Computed values

Formula & Symmetry & System & Theory & Electron-phonon coupling constant λ & Electrons' mean free path at 300 K [nm] \\
\hline
cubic Sr$_{2}$AgAl & Fm$\bar{3}$m & on the lattice of Sr2AgZn & r²SCAN & 0.454 & 4.545 \\